Computed values

fluorite-type PtSn<sub>2</sub> by RPBE + Boltzmann transport with electron-phonon scattering (remark: the same calculation in r2SCAN missed its lab check on Hall coefficients for a constant mean free path) => ordinary Hall coefficient for ω<sub>cτ</sub> ≪ 1 at 295 K (R<sub>H</sub> < 0 for electrons) 1.99 ×10⁻¹⁰ m³/C, lattice-scattering-limited Hall mobility at 295 K 16 cm2/V·s
cubic Laves phase LaPt<sub>2</sub>, r2SCAN structure by PBEsol + Boltzmann transport with a constant relaxation time (remark: the same calculation in r2SCAN missed its lab check on Hall coefficients for a constant mean free path) => ordinary Hall coefficient for ω<sub>cτ</sub> ≪ 1 at 295 K (R<sub>H</sub> < 0 for electrons) 14.7 ×10⁻¹⁰ m³/C
Pd5Al3 in Pbam, r2SCAN structure, axes c < a < b by PBEsol + Boltzmann transport with a constant relaxation time (remark: the same calculation in r2SCAN missed its lab check on Hall coefficients for a constant mean free path; a component's sign depends on the scattering that is assumed) => normal Hall coefficient at 295 K (low field along a, negative for n-type conduction) 0.168 ×10⁻¹⁰ m³/C, normal Hall coefficient at 295 K (low field along b, negative for n-type conduction) -1.27 ×10⁻¹⁰ m³/C, low-field ordinary R<sub>H</sub> (295 K, H ∥ c) -3.48 ×10⁻¹⁰ m³/C, ordinary R<sub>H</sub> at 295 K (low-field limit, directional average, negative if electron-like) -1.53 ×10⁻¹⁰ m³/C
BiPtSe in P213, r2SCAN structure by r²SCAN + Boltzmann transport with a constant mean free path (remark: this method missed its lab check; the mean Hall coefficient's sign depends on the scattering that is assumed; the bands' parts of the mean Hall coefficient nearly cancel, so unequal scattering could change even its sign) => ordinary Hall coefficient for ω<sub>cτ</sub> ≪ 1 at 295 K (R<sub>H</sub> < 0 for electrons) 2.13 ×10⁻¹⁰ m³/C
Na<sub>5</sub>Sn<sub>2</sub> in R-3m, No. 166, r2SCAN structure by PBEsol + Boltzmann transport with a constant relaxation time (remark: the same calculation in r2SCAN missed its lab check on Hall coefficients for a constant mean free path; a component's sign depends on the scattering that is assumed) => normal Hall coefficient at 295 K (low field along a, negative for n-type conduction) 14.5 ×10⁻¹⁰ m³/C, low-field ordinary R<sub>H</sub> (295 K, H ∥ c) 1.56 ×10⁻¹⁰ m³/C, ordinary R<sub>H</sub> at 295 K (low-field limit, directional average, negative if electron-like) 10.2 ×10⁻¹⁰ m³/C
WTe<sub>2</sub> in Pmn2<sub>1</sub>, No. 31, r2SCAN structure, axes a < b < c by r²SCAN + Boltzmann transport with a constant relaxation time (remark: this method missed its lab check on Hall coefficients for a constant mean free path; without dispersion, so weakly bound layers or chains may lie too far apart; its Fermi surface is small, so slight doping could change this greatly; so anisotropic that a polycrystal's value can lie far from the mean) => normal Hall coefficient at 295 K (low field along a, negative for n-type conduction) -175 ×10⁻¹⁰ m³/C, normal Hall coefficient at 295 K (low field along b, negative for n-type conduction) -202 ×10⁻¹⁰ m³/C, low-field ordinary R<sub>H</sub> (295 K, H ∥ c) -170 ×10⁻¹⁰ m³/C, ordinary R<sub>H</sub> at 295 K (low-field limit, directional average, negative if electron-like) -182 ×10⁻¹⁰ m³/C
LiIrB in Fddd, No. 70, r2SCAN structure, axes a < b < c by PBEsol + Boltzmann transport with a constant relaxation time (remark: the same calculation in r2SCAN missed its lab check on Hall coefficients for a constant mean free path) => normal Hall coefficient at 295 K (low field along a, negative for n-type conduction) 17.2 ×10⁻¹⁰ m³/C, normal Hall coefficient at 295 K (low field along b, negative for n-type conduction) 11.5 ×10⁻¹⁰ m³/C, low-field ordinary R<sub>H</sub> (295 K, H ∥ c) -21.2 ×10⁻¹⁰ m³/C, ordinary R<sub>H</sub> at 295 K (low-field limit, directional average, negative if electron-like) 2.51 ×10⁻¹⁰ m³/C
LaMo<sub>6</sub>S<sub>8</sub> in R-3, No. 148, r2SCAN structure by LAK + Boltzmann transport with a constant mean free path (remark: the same calculation in r2SCAN missed its lab check; so anisotropic that a polycrystal's value can lie far from the mean) => normal Hall coefficient at 295 K (low field along a, negative for n-type conduction) 8.76 ×10⁻¹⁰ m³/C, low-field ordinary R<sub>H</sub> (295 K, H ∥ c) 27.1 ×10⁻¹⁰ m³/C, ordinary R<sub>H</sub> at 295 K (low-field limit, directional average, negative if electron-like) 14.9 ×10⁻¹⁰ m³/C
Ca<sub>5</sub>Ag<sub>3</sub> in I4/mcm, No. 140, r2SCAN structure by HSE06 + Boltzmann transport with a constant relaxation time (remark: the same calculation in r2SCAN missed its lab check on Hall coefficients for a constant mean free path) => normal Hall coefficient at 295 K (low field along a, negative for n-type conduction) -9.52 ×10⁻¹⁰ m³/C, low-field ordinary R<sub>H</sub> (295 K, H ∥ c) -5.71 ×10⁻¹⁰ m³/C, ordinary R<sub>H</sub> at 295 K (low-field limit, directional average, negative if electron-like) -8.25 ×10⁻¹⁰ m³/C
K3Hg11 in Immm, r2SCAN structure, axes a < b < c by HSE06 + Boltzmann transport with a constant mean free path (remark: the same calculation in r2SCAN missed its lab check; the mean Hall coefficient's sign depends on the scattering that is assumed) => normal Hall coefficient at 295 K (low field along a, negative for n-type conduction) -7.36 ×10⁻¹⁰ m³/C, normal Hall coefficient at 295 K (low field along b, negative for n-type conduction) 5.35 ×10⁻¹⁰ m³/C, low-field ordinary R<sub>H</sub> (295 K, H ∥ c) 0.706 ×10⁻¹⁰ m³/C, ordinary R<sub>H</sub> at 295 K (low-field limit, directional average, negative if electron-like) -0.437 ×10⁻¹⁰ m³/C
CsCl-type LuHg in Pm-3m, r2SCAN structure by r²SCAN + SOC + Boltzmann transport with a constant relaxation time (remark: the same calculation in r2SCAN missed its lab check on Hall coefficients for a constant mean free path) => ordinary Hall coefficient for ω<sub>cτ</sub> ≪ 1 at 295 K (R<sub>H</sub> < 0 for electrons) -0.544 ×10⁻¹⁰ m³/C
YPdZn in Pnma, No. 62, r2SCAN structure, axes b < a < c by r²SCAN + SOC + Boltzmann transport with a constant mean free path (remark: the same calculation in r2SCAN missed its lab check; so anisotropic that a polycrystal's value can lie far from the mean) => normal Hall coefficient at 295 K (low field along a, negative for n-type conduction) 2.12 ×10⁻¹⁰ m³/C, normal Hall coefficient at 295 K (low field along b, negative for n-type conduction) 1.96 ×10⁻¹⁰ m³/C, low-field ordinary R<sub>H</sub> (295 K, H ∥ c) 2.56 ×10⁻¹⁰ m³/C, ordinary R<sub>H</sub> at 295 K (low-field limit, directional average, negative if electron-like) 2.21 ×10⁻¹⁰ m³/C
CaPd2P2 in I4/mmm, r2SCAN structure by r²SCAN + Boltzmann transport with a constant mean free path (remark: this method missed its lab check; the mean Hall coefficient's sign depends on the scattering that is assumed; the bands' parts of the mean Hall coefficient nearly cancel, so unequal scattering could change even its sign) => normal Hall coefficient at 295 K (low field along a, negative for n-type conduction) 0.007 ×10⁻¹⁰ m³/C, low-field ordinary R<sub>H</sub> (295 K, H ∥ c) 0.458 ×10⁻¹⁰ m³/C, ordinary R<sub>H</sub> at 295 K (low-field limit, directional average, negative if electron-like) 0.157 ×10⁻¹⁰ m³/C
BaIr<sub>2</sub>B<sub>2</sub> in I4/mmm, No. 139, r2SCAN structure by r²SCAN + Boltzmann transport with a constant mean free path (remark: this method missed its lab check; the bands' parts of the mean Hall coefficient nearly cancel, so unequal scattering could change even its sign) => normal Hall coefficient at 295 K (low field along a, negative for n-type conduction) -9.06 ×10⁻¹⁰ m³/C, low-field ordinary R<sub>H</sub> (295 K, H ∥ c) 13.3 ×10⁻¹⁰ m³/C, ordinary R<sub>H</sub> at 295 K (low-field limit, directional average, negative if electron-like) -1.62 ×10⁻¹⁰ m³/C
ScAuGe in P6<sub>3</sub>mc, No. 186, r2SCAN structure by PBEsol + Boltzmann transport with a constant mean free path (remark: the same calculation in r2SCAN missed its lab check; a component's sign depends on the scattering that is assumed) => normal Hall coefficient at 295 K (low field along a, negative for n-type conduction) -33.9 ×10⁻¹⁰ m³/C, low-field ordinary R<sub>H</sub> (295 K, H ∥ c) 81.6 ×10⁻¹⁰ m³/C, ordinary R<sub>H</sub> at 295 K (low-field limit, directional average, negative if electron-like) 4.58 ×10⁻¹⁰ m³/C
Li<sub>2</sub>Sr<sub>3</sub> in P4<sub>2</sub>/mnm, No. 136, r2SCAN structure by r²SCAN + Boltzmann transport with a constant mean free path (remark: this method missed its lab check; the structure isn't fully relaxed; the mean Hall coefficient's sign depends on the scattering that is assumed; the bands' parts of the mean Hall coefficient nearly cancel, so unequal scattering could change even its sign) => normal Hall coefficient at 295 K (low field along a, negative for n-type conduction) 8.86 ×10⁻¹⁰ m³/C, low-field ordinary R<sub>H</sub> (295 K, H ∥ c) -10.4 ×10⁻¹⁰ m³/C, ordinary R<sub>H</sub> at 295 K (low-field limit, directional average, negative if electron-like) 2.43 ×10⁻¹⁰ m³/C